DFT results

Crystal	Symmetry	Case	measured	Theory	Remark	Result
HfRhSn	No. 190	V_Rh⁰ (10-fold site), 36-atom supercell, elemental reference states	-	HSE06	doubtful: it includes the strain energy of another functional's geometry	formation energy 3.3 eV
IrGa₂	No. 189	(101̄0) slab, thickness t = 12.3 Å	-	HSE06	-	work function 4.7 eV
MnNi4Si4Ge2	C2	-	-	PBEsol	-	density of states within about 0.4 eV of the Fermi level 0.417 states/eV per atom; spin polarisation near the Fermi level -17.10 %; largest spin moment on one atom 3.576 μB; energy of mixing from MnNi4Ge6 and MnNi4Si6 in the I-42m structure 6.915 meV/atom
ordered K₀.₇₅Na₀.₂₅NbO₃	No. 229	-	-	HSE06	-	volume 12 Å³/atom
TaNiAl2	-	(110) film, about 8 Å thick (on the ordered crystal's own axes)	-	PBEsol	-	work function 4.4 eV
Ta₂WPt	No. 40	-	-	PET-OMAD-S (machine-learned potential)	-	shear modulus (Hill average) 90.49 GPa; Young's modulus (Hill average) 241.9 GPa; highest zone-centre vibration of the computed cell 257.1 cm⁻¹; energy of mixing from W3Pt and Ta3Pt in the Pm-3n structure -8.143 meV/atom; Poisson's ratio (Hill average) 0.337; longitudinal speed of sound in a polycrystal 4.428 km/s
Au₄InSnSb₂	No. 139	(1 0 0) slab, thickness t = 14.1 Å	-	MACE-MPA-0 (machine-learned potential)	-	surface energy 0.3 J/m2
Mg₂Zn₅S₇	No. 160	V_Mg⁰ (site 2 of 2), 42-atom supercell	-	r²SCAN+D4	doubtful: the moment doesn't fit the electron count, so bands are partly filled on this k-mesh	net spin moment of the cell 1.826 μB; largest spin moment on one atom 0.355 μB
Cr16CoNi	C2/m	-	-	PET-OMat-S (machine-learned potential)	-	transverse speed of sound in a polycrystal 3.136 km/s; elastic Debye temperature 464.3 K
W₂Si	No. 70	Al_Si, substitution level 1/12	-	r²SCAN+SOC	doubtful: it includes the strain energy of another functional's geometry	substitution energy 0.7 eV
ZrPd2Cu	Pmmn	(100) surface, 6.8 Å film	-	r²SCAN+SOC	-	work function 4.2 eV
InGa₆P₇	No. 160	Zn_Ga (site 1 of 6), substitution level 1/18	-	HSE06	doubtful: it includes the strain energy of another functional's geometry	substitution energy 1.2 eV
CaScPt₂Ga₂	No. 164	-	-	r²SCAN+SOC	-	computed band gap 0.0 eV
ScHfZr₂N	No. 10	Bi_Sc, substitution level 1/6	-	PBEsol	-	substitution energy -0.2 eV
Au₃SnP₇	No. 11	Al_Sn, substitution level 1/4	-	r2SCAN	-	lattice constant a 6.316 Å; lattice constant b 10.96 Å; lattice constant c 6.436 Å; mean distance from the doped site to its 6 nearest neighbours 2.580 Å; change in volume per atom -1.381 %
RuCuAl4	P4/mmm	(101) surface, 10.0 Å film	-	PET-OMAD-S (machine-learned potential)	-	surface energy 1.2 J/m2
Fe₂Pt₉Au	No. 123	Ni_Pt (site 3 of 4), substitution level 1/36	-	r2SCAN	-	substitution energy -0.1 eV
Hf₃Rh₂NiGa₃	No. 189	(101̄0) slab, thickness t = 18.4 Å	-	r²SCAN+rVV10	-	density of states within about 0.2 eV of the Fermi level 0.522 states/eV per atom
PdSnS4	C2/m	P substituting for S (next to 1 Pd and 2 Sn), 1 in 36	-	LDA	doubtful	net spin moment of the cell 0.019 μB; largest spin moment on one atom 0.003 μB
MgZr2N	R3m	-	-	HSE06	-	density of states within about 0.4 eV of the Fermi level 0.438 states/eV per atom
BiMnO3	Pnma	(001) surface, 8.1 Å film	-	r²SCAN+rVV10	-	work function 4.6 eV
Co₃NiSe₄S₄	No. 12	-	-	TM	-	density of states within about 0.4 eV of the Fermi level 0.564 states/eV per atom
Pt₃S₂Se₂Te₂	No. 8	V_Se⁰ (site 2 of 2), 36-atom supercell	-	HSEsol	-	density of states within about 0.4 eV of the Fermi level 0.207 states/eV per atom
Ru₄FeGa₅	No. 123	(1 1 0) slab, thickness t = 8.4 Å	-	PBEsol	-	net magnetic moment 0.2 μB/atom
TlO₄Br	No. 62	(0 0 1) slab, thickness t = 11.4 Å	-	LDA	-	ionization energy 7.8 eV
platinum diselenide	No. 205	-	PtSe2 (P-3m1): density = 9.53 g/cm³	PBEsol	-	density 10.14 g/cm³; mean distance to the nearest neighbour 2.531 Å; lattice constant a 6.138 Å; mean distance from Pt to its 6 nearest neighbours 2.531 Å
ScCuIn	P63/mmc	neutral In vacancy, 36-atom cell	-	BEEF-vdW	-	density of states within about 0.4 eV of the Fermi level 0.714 states/eV per atom
Ca₂CdBi₂	No. 36	-	-	HSE06	-	computed band gap 0.3 eV
ordered Mg₀.₅Hg₀.₅SiP₂	No. 82	Ag_Hg, substitution level 1/5	-	r2SCAN	-	substitution energy 0.7 eV
double perovskite Ba₂MgUO₆	-	H_O, substitution level 1/18	-	HSE06	-	computed widest gap near the Fermi level 1.513 eV; computed gap between filled and empty levels 1.236 eV; net spin moment of the cell 1 μB; largest spin moment on one atom 1.075 μB
NbIrCuAl	F-43m	-	-	r2SCAN	-	formation energy -0.6 eV/atom
CoPdZrSi₂	No. 22	-	-	r2SCAN	-	density 7.160 g/cm³; mean distance to the nearest neighbour 2.440 Å; mean distance from Co to its 4 nearest neighbours 2.338 Å; mean distance from Pd to its 4 nearest neighbours 2.338 Å